Computed values

Compound  Space group  Case  Functional  Remark  Result
MgHf3C  Pm-3m  on the lattice of MgTi3C  TM  -  average DOS within approximately ±0.2 eV of the Fermi level 0.386 states/eV per atom
Au4AgIn  C2/m  +1.6% uniaxial strain along [001]  LDA  -  average DOS within approximately ±0.2 eV of the Fermi level 0.330 states/eV per atom; strain energy 0.425 meV/atom; uniaxial tensile stress (negative in compression) 0.119 GPa
Al3Mo  P4/mmm, #123  -  PBEsol  doubtful  average DOS within approximately ±0.2 eV of the Fermi level 0.596 states/eV per atom; average Fermi velocity 5.006 10⁵ m/s
PtRhGe  F-43m, #216  -  SCAN  -  average DOS within approximately ±0.2 eV of the Fermi level 0.343 states/eV per atom; average Fermi velocity 8.705 10⁵ m/s
1T-hafnium(IV) telluride  -  under an applied pressure of 1 GPa  rSCAN  -  average DOS within approximately ±0.2 eV of the Fermi level 0.193 states/eV per atom; average Fermi velocity 3.958 10⁵ m/s
Sn4AgCo2  R-3m, #166  -  LDA  -  average DOS within approximately ±0.2 eV of the Fermi level 0.507 states/eV per atom
Ti3AlC2N2  P3m1  -  SG4  -  average DOS within approximately ±0.2 eV of the Fermi level 0.307 states/eV per atom
Hf2S2SeTe  P3m1  -  r2SCAN+rVV10  -  average DOS within approximately ±0.2 eV of the Fermi level 0.209 states/eV per atom
Sn5C3Ge2  I-4m2, #119  -  WC  -  average DOS within approximately ±0.2 eV of the Fermi level 0.155 states/eV per atom
GaTa3  Pm-3n, #223  -  HISS  -  average DOS within approximately ±0.2 eV of the Fermi level 1.061 states/eV per atom
Mo4GeSn3  P-43m, #215  -  TM  -  average DOS within approximately ±0.2 eV of the Fermi level 0.641 states/eV per atom; spin polarization ratio near the Fermi energy 23.77 %; maximum local spin moment 1.866 μB
gray antimony (Sb)  -  biaxially strained by +0.5% in the (11-20) plane  r2SCAN+D3(BJ)-ATM  doubtful: the k-mesh, or the interpolation on it, may be too coarse  average DOS within approximately ±0.2 eV of the Fermi level 0.052 states/eV per atom
Au4RhSc  C2/m, #12  -  LDA  -  average DOS within approximately ±0.2 eV of the Fermi level 0.544 states/eV per atom
HfZrW2Ge2  I4mm  -  BLYP  -  average DOS within approximately ±0.2 eV of the Fermi level 0.490 states/eV per atom
Y3AsTe2  P-3m1, #164  -  r2SCAN  -  average DOS within approximately ±0.2 eV of the Fermi level 0.445 states/eV per atom
CuNiSr2Sb2  P-6m2, #187  biaxially strained by -2.4% in the (0001) plane  TASK  -  average DOS within approximately ±0.2 eV of the Fermi level 0.378 states/eV per atom